Computed values

When polar Pca2₁ ZrO₂ containing Yb on 18.8% of cation sites together with compensating O-site vacancies on 4.69% of O sites (zero pressure, one Zr₂₆Yb₆O₆₁ SQS) is calculated with r²SCAN+rVV10 (remark: the polar phase is strongly distorted), the mean static dielectric constant at fixed strain is 28.2, the static relative permittivity ε_r along the long axis a at constant strain is 23.9, the ε_22^S (static) is 25.8 and the static dielectric constant parallel to the polarization axis c at constant strain is 34.9.

We ran RPBE on rescaled r²SCAN geometries on chlorine at an interstitial site in Ru [P6₃/mmc] (p(Cl₂) = 1 bar, compound formation neglected) (remark: not checked against measurements; the small cell strains the interstitial, raising its energy) and found that its log10 of the chlorine solubility (atoms per host atom) at 100 °C is -98.6, its log10 of the chlorine solubility (atoms per host atom) at 400 °C is -56.8 and its log10 of the chlorine solubility (atoms per host atom) at 800 °C is -37.4.

When the Σ3 (110) twist grain boundary in fluorite CoSi2 is calculated with PBEsol + Landauer transport (remark: the same calculation in r2SCAN missed its lab check on pure metals' clean boundaries), the RA is 1.68 fΩ m², the average reflection probability R is 57.5 % and the Landauer–Büttiker conductance per unit area is 0.3420 ×10¹⁵ S/m².

When fcc Al Σ11 (113)[11̄0] symmetric tilt grain boundary containing Ti solute (1 solute atom per 0.93 nm²) is calculated with DFT-r2SCAN (remark: only its sign was checked against measurements; may depend on the cell's size), the Δ(2γ_int) per solute atom in the Rice-Wang model, solute at its most stable site on either fracture surface (negative = embrittling) is 0.04 eV and the change in the Griffith work of interfacial separation due to the solute (most stable site on either fracture surface) is 0.01 J/m^2.

We ran RPBE on r²SCAN+rVV10 geometries on one Mg atom on a freestanding ML h-BN membrane with a double-vacancy (DV) defect (remark: the same calculation in r2SCAN+rVV10 missed its lab check) and found that its maximum binding energy over all sites, relative to the free atom (positive = bound) is 4.89 eV, its energy at the top of the pass-through barrier, relative to the atom far from the sheet is -4.60 eV, its energy relative to an adatom on the pristine sheet at its deepest site is -4.94 eV and its transition-state energy for passing through the sheet, relative to an adatom on the pristine sheet is -4.65 eV.

When the N + Ir system (two neutral atoms in free space) (lowest potential curve found, separated-atom asymptote set to zero) is calculated with scalar-relativistic CCSD(T) (remark: not checked against measurements; lacks spin-orbit coupling, which matters here), the E_int at R = 1.4 Å is -3.683 eV and the E_int at R = 1.5 Å is -5.280 eV.

When substitutional fluorine on the oxygen site in θ-Al₂O₃ [C2/m] (lowest-energy configuration for each charge state) is calculated with DFT-HSE06 (remark: it may have changed its form; not checked against measurements), the formation energy at -2% (001) biaxial strain relative to the unstrained crystal, charge state -1, Fermi level at the valence band maximum is 402 meV.

We ran CCSD(T) with measured sublimation enthalpies on the reaction RhH(CO)4(g) → Rh(s) + 4 CO(g) + 1/2 H2(g) and found that its ΔH_rxn(298 K) is 1.03 eV.

When an O atom (in C9H17HfN2O3; bonded to H and O, and to Hf of the surface; donating an H bond to O) of the adsorbed product of the step O-Hf(C5H5)(NMe2)2* + O3 → O-Hf(C5H5)(NMe2)(NMeCH2-OOOH)* (earlier: HfCp(NMe2)3 binds at O-H and loses NMe2 as HNMe2) on hydroxyl-covered monoclinic HfO₂(1̄11) with OH densities of 2.3 nm⁻² (terminal) and 2.3 nm⁻² (bridging) (coverage = 0.76/nm2) is calculated with HSE06 ΔSCF on r²SCAN+rVV10 geometries (remark: not checked against measurements; the product may have lower forms; less sure, as electrons probably drifted into a level that the hole pulls down), the O 1s core-level shift (CLS) from O bonded to O in the free O₃ molecule is -3.44 eV.

When Nb on Ti's site in TiSi2 [Fddd] (with a the shortest axis and c the longest) is calculated with RPBE (remark: not checked against measurements), the ΔE_f relative to the most stable Nb site (Ti-rich limit set by E_f = 0 for a native defect) is 0.00 eV, the ΔE_f relative to the most stable Nb site (Si-rich limit set by E_f = 0 for a native defect) is 0.00 eV and the formation energy relative to the most stable Nb site, at the midpoint of the chemical potential range is 0.00 eV.

We ran PBEsol on r²SCAN+rVV10 geometries on an unsupported 2-cation-layer ZrO₂ (111) slab cleaved from the centrosymmetric orthorhombic Pbcn phase (indexed with a = 5.0 Å, b = 5.6 Å, c = 5.2 Å, no adsorbates) (remark: not checked against measurements) and found that its energy of the parent bulk crystal relative to the bulk monoclinic (P21/c) phase is 159.5 meV per cation.

When the gas-phase reaction AsH2(NEtMe) → AsH + HNEtMe is calculated with r²SCAN-D4//PBE0-D3(BJ) (remark: not checked against measurements; the products need a change of spin), the single-step barrier height in enthalpy at 298 K is 160.1 kJ/mol.

We ran rev-vdW-DF2 on the reaction Mo(cyclo[CCHCHCHCHCH])* → Mo* + cyclo[CCHCHCHCHCH]* on Si-terminated tetragonal MoSi2(112) (remark: this method missed its lab check; DFT didn't follow the whole path) and found that its E_a from the adsorbed reactant is 1.76 eV.

When (Sc, P)-codoped t-HfO₂ (P42/nmc) with dopants on 9.38% and 9.38% of cation sites, respectively (zero pressure, one Hf₂₆Sc₃P₃O₆₄ SQS) is calculated with r²SCAN+rVV10 (remark: the tetragonal cell is distorted, and is tetragonal only on average), the unit-cell volume per cation site is 32.91 Å^3.

When the reaction GeH4(g) → GeH3* + H* (dissociative adsorption) at the two atoms of one dimer (bare Ge and bare Ge) on clean (001) surface of silicon with 2×1 periodicity (surface cell area 2.36 nm²) is calculated with HSE06-D3(BJ)//r²SCAN+rVV10 (remark: not checked against measurements), the adsorption energy before reaction, E(adsorbed) − E(separated) is -0.56 eV and the energy of the product relative to the separated reactants is -1.85 eV.

We ran DFT-r2SCAN on Cu₄MgY [F4̄3m] (r2SCAN-relaxed structure) and found that its ⟨v_F⟩ is 5.85 ×10⁵ m/s.

We ran optB88-vdW//rev-vdW-DF2 on adsorbed CH₂C(O)CHN(CH₂)CH₂O on Cu(111) (remark: the same calculation in rev-vdW-DF2 missed its lab check) and found that its formation energy relative to CH₄(g), H₂O(g), NH₃(g) and H₂(g) is 6.98 eV.

We ran a collision-limit estimate on r²SCAN-D4//PBE0-D3(BJ) on the gas-phase reaction InEt → In + Et (remark: not checked against measurements; spin-orbit coupling is treated only roughly) and found that its log10 of the upper-bound first-order rate constant (s⁻¹) in the high-pressure limit at 200 °C is -2.3, its log10 of the upper-bound first-order rate constant (s⁻¹) in the high-pressure limit at 300 °C is 0.9 and its log10 of the upper-bound first-order rate constant (s⁻¹) in the high-pressure limit at 400 °C is 3.2.

We ran ωB97X-D3(BJ) on gaseous Rh(SiH3)(CO)3⁻ (doublet, anion of: tricarbonyl(silyl)rhodium) and found that its vibrational zero-point energy is 1.310 eV.

We ran r²SCAN with half a core hole on an O atom (neighbours Ga at 1.95 Å (which has 3 O), In at 2.23 Å (6 O), In at 2.23 Å (6 O), In at 2.37 Å (6 O); 2.6 Å from the defect) at an O vacancy (charge 0; the missing O was bonded to 1 In and 2 Ga; nearest metals Ga at 1.7 Å, Ga at 1.7 Å, In at 2.5 Å, In at 2.9 Å and Ga at 3.2 Å) in non-crystalline In-Ga oxide of metal composition In:Ga = 1:1 (spectral broadening 1 eV, measured ZnO peak used as the energy calibration standard) (remark: such values missed their lab check; a learned potential made the glass) and found that its O K-edge XANES onset energy at σ = 0.25 Mb is 531.55 eV, its O K-edge XAS centroid (528–548 eV) is 538.01 eV, its E_peak (O K-edge XAS, peak 1 of 2) is 533.1 eV and its E_peak (O K-edge XAS, 2nd of 2 peaks) is 538.7 eV.

When gaseous As(tBu)Cl2⁺ (doublet, cation of: (tert-butyl)dichloroarsine) is calculated with ωB97X-D3(BJ), the Hirshfeld charge on As is 0.51 e, the Hirshfeld (stockholder) charge of the tertiary butyl group is 0.40 e, the Hirshfeld (stockholder) charge of each Cl atom is 0.04 e, the Hirshfeld atomic spin population of arsenic is 0.49, the Hirshfeld spin population on the tert-butyl ligand is 0.30 and the integrated spin density on each Cl atom (Hirshfeld partitioning) is 0.10.

We ran r²SCAN+rVV10//rev-vdW-DF2 on Al(C2H5)2 adsorbed on Al-terminated θ-CuAl2(001) (remark: the same calculation in rev-vdW-DF2 missed its lab check) and found that its formation energy (reference species: Al(s), CH₄(g), H₂(g)) is 2.36 eV.

We ran HSE06 on r²SCAN geometries on an In atom (neighbours O at 2.06, 2.11, 2.27 and 2.46 Å; H at 1.70 Å; nearest metal Ga at 3.28 Å; 1.7 Å from the defect) at an O vacancy holding one H (charge -1; as H on metal; the missing O was bonded to 3 In and 1 Ga; nearest metals Ga at 1.6 Å, In at 2.2 Å, In at 2.4 Å, In at 2.5 Å and Ga at 3.4 Å) in amorphous In-Ga-Zn oxide (In:Ga:Zn = 2:1:2) (remark: such values missed their lab check, which had only other elements; a learned potential made the glass; it may ionize in a larger cell; metals trap two of the electrons, and in HSE06 such forms are almost never as stable as charge +1; includes a lasting rearrangement of the glass) and found that its ¹¹⁵In C_Q is -523 MHz and its EFG asymmetry parameter η is 0.50.

We ran LAK on r²SCAN geometries on a Ga atom (neighbours O at 1.86, 1.91 and 1.91 Å; H at 1.95 Å; nearest metal Ga at 2.96 Å; 1.69 Å from the defect) with the most spin in its sphere at an O vacancy holding one H (charge 0; as H on metal; the missing O was bonded to 3 Ga; nearest metals Ga at 1.7 Å, Ga at 2.2 Å, Ga at 2.3 Å, Zn at 3.2 Å and Ga at 3.5 Å) in amorphous Ga-Zn oxide (Ga:Zn = 5:1) (remark: not checked against measurements; a learned potential made the glass; the isotropic part lacks core polarization; this form is never the stable one in HSE06) and found that its isotropic ⁶⁹Ga hyperfine interaction A_iso is 2801 MHz, its smallest-magnitude principal value of the ⁶⁹Ga hyperfine tensor is 2736 MHz, its intermediate-magnitude ⁶⁹Ga A-tensor principal component is 2739 MHz and its principal ⁶⁹Ga HFCC (largest in magnitude) is 2927 MHz.

We ran PBE0-D3(BJ) on the gas-phase reaction IrCp(CO)(thf) → IrCp(thf) + CO (thf: tetrahydrofuran) and found that its Ir-C bond distance to the departing ligand in the reactant complex is 1.806 angstrom, its summed Wiberg-Mayer bond order to the departing ligand is 1.37, its relaxed stretching force constant of the bond being broken is 487 N/m, its Q_Bader(L), L = leaving ligand, reactant geometry is -0.34 e and its bond snapping energy (electronic, unrelaxed fragments) is 339 kJ/mol.

We ran RPBE on Al on W's site in WSi2 [I4/mmm] (remark: not checked against measurements) and found that its ΔE_f relative to the most stable Al site (W-rich limit set by E_f = 0 for a native defect) is 6.67 eV, its ΔE_f relative to the most stable Al site (Si-rich limit set by E_f = 0 for a native defect) is 0.00 eV and its formation energy relative to the most stable Al site, at the midpoint of the chemical potential range is 3.03 eV.

We ran DFT-r2SCAN on Li on Zn's site next to Sn on In's site in InGaZnO4 [P2/m] (with its cations ordered, in its lowest form at each charge) (remark: not checked against measurements) and found that its minimum principal component of the elastic dipole tensor for q = 0 (positive = expansive) is -5.3 eV, its second-largest principal component of the elastic dipole tensor for charge state 0 (positive if the defect expands the lattice) is -4.8 eV and its maximum eigenvalue of the elastic dipole tensor P_ij for q = 0 (positive = expansive) is -3.8 eV.

We ran a collision-limit estimate on PBE0-D3(BJ) with Lindemann falloff on the gas-phase reaction TaH3Cp2 → TaH3Cp + Cp (remark: not checked against measurements) and found that its log10 of the upper limit to the rate constant in s⁻¹ at 300 °C in 100 Pa of N₂ is -20.0.

We ran DFT-r2SCAN on an O atom (bonded to 1 In, 1 Ga and 1 Zn; 3.29 Å from the defect) at an O vacancy (charge +2; the missing O was bonded to 1 Ga and 2 Zn; nearest metals Zn at 1.9 Å, Zn at 2.1 Å, Ga at 2.6 Å, Ga at 3.1 Å and Zn at 3.2 Å) in amorphous InGaZnO_x (In/Ga/Zn molar ratio 1/1/2) (remark: not checked against measurements; a learned potential made the glass; without the cell's charged background, about 0.2 eV higher per unit of positive charge; with the core hole its sign may differ) and found that its O 1s binding energy shift without final-state effects, relative to the O average in the defect-free film is 0.20 eV and its change in the atom's initial-state O 1s binding energy on introducing the defect is 0.24 eV.

When a C atom (in C8H10O2Ru; bonded to O and Ru, and to 3 Mo of the surface) of reacted tricarbonyl(2,3-dimethylbutadiene)ruthenium (split into C8H10O2Ru (on Mo and O) and CO (on Mo)) on Mo(110)-(2×1)-O (θ = 1/2, 3-fold hollow sites) (coverage = 0.89/nm2) is calculated with r²SCAN ΔSCF on r²SCAN+rVV10 geometries (remark: its lab check passed, but had no case like this; other products may be lower), the C 1s BE (vs. E_F, one-point calibration to experiment) is 284.97 eV.

We ran DFT-HSE06 on a nitrogen-on-gallium antisite defect in wurtzite GaN (total magnetization (μB): 1 for q = +1, 0 for q = 0) (remark: such energies were too low in their lab check) and found that its vertical transition energy for radiative electron capture, initial charge state +1 is 0.76 eV, its vertical optical transition energy for electron ionization at q = 0 is 2.03 eV, its vertical PL energy, valence band hole captured by the defect at q = 0 is 1.18 eV and its vertical hole photoionization energy of the defect in charge state +1 is 2.46 eV.

We ran LAK + defect scattering theory on interstitial platinum in AlPt [P2₁3] (remark: not checked against measurements; only the initial slope, as a whole at.% may add far less; may not be converged with the cell's size; spin-orbit coupling would change it) and found that its dρ_0/dc (c → 0) is 73.0 μΩ cm per at.%.